Simulation summary

Crystal  Space group  Case  Method  Remark  Result
Si  -  substitutional N paired with substitutional Pt, spin state with total moment 0 μB for defect charge +1 and 1 μB for defect charge 0  DFT (r2SCAN)  one charge is never the lowest (negative U); from an extrapolated curve; such barriers missed their lab check, and real ones can be far lower  classical hole capture barrier at charge 0 from the configuration coordinate diagram 0.17 eV
α-Al2O3  -  native Al interstitial, total magnetic moment 0 μB for q = -1 and 1 μB for q = -2, metastable configuration at q = -1  DD-r²SCAN  a lower electronic state was found; from an extrapolated curve; such barriers missed their lab check, and real ones can be far lower  classical electron capture barrier at charge -1 from the configuration coordinate diagram 0.10 eV; Marcus barrier for electron capture in charge state -1 0.06 eV
monoclinic HfO2  -  substitutional Si on the Hf site paired with substitutional W on the Hf site, spin state with total moment 1 μB for defect charge +3 and 0 μB for defect charge +2  hybrid DFT (HSE06)  the same atoms are lower as another defect; the host also self-traps holes; such barriers missed their lab check, and real ones can be far lower  classical hole capture barrier at charge +2 from the configuration coordinate diagram 0.22 eV
4H-SiC  P63mc  substitutional P on the C site paired with substitutional Ti on the Si site, on the quasi-cubic site of C and the quasi-cubic site of Si, net spin 0 μB at charge +1 and 1 μB at charge 0  DFT (r2SCAN)  from an extrapolated curve; such barriers missed their lab check, and real ones can be far lower  classical electron capture barrier at charge +1 from the configuration coordinate diagram 0.06 eV
HfZrO4  Pc  substitutional Sc on the Hf site paired with H in an interstitial position, total magnetic moment 1 μB for q = +1 and 0 μB for q = 0, metastable configuration at q = +1  HISS  the host also self-traps holes; such barriers missed their lab check, and real ones can be far lower  classical hole capture barrier at charge 0 from the configuration coordinate diagram 0.02 eV; hole capture barrier from Marcus theory (initial charge state 0) 0.02 eV
ZnO  -  substitutional Pt on the Zn site, spin state with total moment 1 μB for defect charge +1 and 0 μB for defect charge 0  DD-r²SCAN  the spin is unsure; from an extrapolated curve; such barriers missed their lab check, and real ones can be far lower  classical hole capture barrier at charge 0 from the configuration coordinate diagram 0.32 eV
InGaZnO4  P2/m  vacancy of Ga next to a vacancy of O, with its cations ordered, on the O site with 2 Ga + 2 Zn neighbours at a mean 1.99 Å, net spin 1 μB at charge +2 and 2 μB at charge +1, in a metastable form at charge +2  HISS  may be a broken-symmetry spin state; one charge is never the lowest (negative U); the carrier's state changes on the way, so the curve is extrapolated; from an extrapolated curve; such barriers missed their lab check, and real ones can be far lower  classical electron capture barrier at charge +2 from the configuration coordinate diagram 0.65 eV
cubic BN  -  B-on-N antisite defect, spin state with total moment 0 μB for defect charge +2 and 1 μB for defect charge +1  hybrid DFT (HSE06)  the spin is unsure; such barriers missed their lab check, and real ones can be far lower  classical hole capture barrier at charge +1 from the configuration coordinate diagram 0.08 eV; hole capture barrier from Marcus theory (initial charge state +1) 0.08 eV
tungstenite (WS2)  P63/mmc  H in an interstitial position, total magnetic moment 0 μB for q = +1 and 1 μB for q = 0, metastable configuration at q = +1  DFT (r2SCAN)  one vibration describes it poorly; from an extrapolated curve; such barriers missed their lab check, and real ones can be far lower  classical electron capture barrier at charge +1 from the configuration coordinate diagram 0.04 eV; Marcus barrier for electron capture in charge state +1 0.01 eV; hole capture barrier from Marcus theory (initial charge state 0) 0.01 eV
GaN  -  substitutional Ca on the Ga site paired with substitutional Mn on the Ga site, spin state with total moment 4 μB for defect charge -1 and 5 μB for defect charge -2  hybrid DFT (HSE06)  the pair isn't bound at some charges; from an extrapolated curve; such barriers missed their lab check, and real ones can be far lower  classical hole capture barrier at charge -2 from the configuration coordinate diagram 1.60 eV
zinc-blende SiGe  -  substitutional B on the Si site paired with a vacant Si site, ordered-alloy cell, N↑ − N↓ equivalent to 1 μB with defect charge -2 and 0 μB with defect charge -3  DD-r²SCAN  the spin is unsure; the same atoms are lower as another defect; a lower electronic state was found; the pair isn't bound at some charges; a real capture probably passes through an excited state; from an extrapolated curve; such barriers missed their lab check, and real ones can be far lower  classical hole capture barrier at charge -3 from the configuration coordinate diagram 1.60 eV
MgO  -  substitutional Rh on the Mg site, spin state with total moment 0 μB for defect charge +1 and 1 μB for defect charge 0  DD-r²SCAN  from an extrapolated curve; such barriers missed their lab check, and real ones can be far lower  classical electron capture barrier at charge +1 from the configuration coordinate diagram 0.86 eV
beta-Ga2O3  C2/m  substitutional Na on the Ga site, Ga site surrounded by 6 O atoms averaging 2.00 Å away, m_tot(q = +1) = 1 μB, m_tot(q = 0) = 0 μB  DD-r²SCAN  the host also self-traps holes; from an extrapolated curve; such barriers missed their lab check, and real ones can be far lower  classical hole capture barrier at charge 0 from the configuration coordinate diagram 0.05 eV
α-quartz SiO2  -  substitutional Al on the Si site paired with substitutional Ge on the Si site, total magnetic moment 2 μB for q = +1 and 1 μB for q = 0, metastable configuration at q = +1  hybrid DFT (HSE06)  the pair isn't bound at some charges; from an extrapolated curve; such barriers missed their lab check, and real ones can be far lower  classical hole capture barrier at charge 0 from the configuration coordinate diagram 0.19 eV; hole capture barrier from Marcus theory (initial charge state 0) 0.20 eV
CdTe  -  substitutional Cr on the Cd site, spin state with total moment 4 μB for defect charge 0 and 5 μB for defect charge -1  DD-r²SCAN  the carrier changes its orbital on the way; such barriers missed their lab check, and real ones can be far lower  classical electron capture barrier at charge 0 from the configuration coordinate diagram 0.04 eV; Marcus barrier for electron capture in charge state 0 0.05 eV; hole capture barrier from Marcus theory (initial charge state -1) 2.44 eV
rutile TiO2  -  substitutional Re on the Ti site, total magnetic moment 2 μB for q = +1 and 3 μB for q = 0, metastable configuration at q = +1  hybrid DFT (HSE06)  the carrier changes its orbital on the way; depends on the cell's size; the host also self-traps holes; from an extrapolated curve; such barriers missed their lab check, and real ones can be far lower  classical hole capture barrier at charge 0 from the configuration coordinate diagram 0.66 eV
beta-Si3N4  -  substitutional Al on the Si site paired with substitutional C on the Si site, spin state with total moment 2 μB for defect charge +1 and 1 μB for defect charge 0  hybrid DFT (HSE06)  the same atoms are lower as another defect; such barriers missed their lab check, and real ones can be far lower  classical hole capture barrier at charge 0 from the configuration coordinate diagram 0.15 eV
wurtzite AlN  P63mc  Li on Al's site, net spin 2 μB at charge 0 and 1 μB at charge -1  DD-r²SCAN  from an extrapolated curve; such barriers missed their lab check, and real ones can be far lower  classical hole capture barrier at charge -1 from the configuration coordinate diagram 0.30 eV
bixbyite In2O3  Ia-3  C on O's site next to interstitial H, net spin 0 μB at charge +3 and 1 μB at charge +2, in a metastable form at charge +3  DFT (r2SCAN)  it has rearranged away from the named sites; one charge is never the lowest (negative U); the host also self-traps holes; such barriers missed their lab check, and real ones can be far lower  classical hole capture barrier at charge +2 from the configuration coordinate diagram 0.06 eV
zinc-blende GaAs  F-43m  Ga on As's site next to a vacancy of As, net spin 1 μB at charge 0 and 0 μB at charge -1, in a metastable form at charge -1  hybrid DFT (HSE06)  from an extrapolated curve; such barriers missed their lab check, and real ones can be far lower  classical hole capture barrier at charge -1 from the configuration coordinate diagram 0.21 eV
rhombohedral LaAlO3  R-3c  substitutional Mn on the Al site, spin state with total moment 4 μB for defect charge 0 and 5 μB for defect charge -1  hybrid DFT (HSE06)  from an extrapolated curve; such barriers missed their lab check, and real ones can be far lower  classical electron capture barrier at charge 0 from the configuration coordinate diagram 0.03 eV; classical hole capture barrier at charge -1 from the configuration coordinate diagram 0.97 eV
monoclinic ZrO2  P21/c  N in an interstitial position, spin state with total moment 0 μB for defect charge +3 and 1 μB for defect charge +2  DD-r²SCAN  the host also self-traps holes; such barriers missed their lab check, and real ones can be far lower  classical hole capture barrier at charge +2 from the configuration coordinate diagram 0.00 eV; hole capture barrier from Marcus theory (initial charge state +2) 0.00 eV
ZnSe  -  H in an interstitial position, spin state with total moment 0 μB for defect charge +1 and 1 μB for defect charge 0  DFT (r2SCAN)  a lower electronic state was found; one charge is never the lowest (negative U); one vibration describes it poorly; such barriers missed their lab check, and real ones can be far lower  classical electron capture barrier at charge +1 from the configuration coordinate diagram 0.42 eV; classical hole capture barrier at charge 0 from the configuration coordinate diagram 0.18 eV
cubic BAs  F-43m  vacant As site, spin state with total moment 1 μB for defect charge 0 and 0 μB for defect charge -1  DFT (r2SCAN)  the same atoms are lower as another defect; the spin is unsure; may be a broken-symmetry spin state; such barriers missed their lab check, and real ones can be far lower  classical electron capture barrier at charge 0 from the configuration coordinate diagram 1.66 eV; Marcus barrier for electron capture in charge state 0 1.32 eV; hole capture barrier from Marcus theory (initial charge state -1) 2.18 eV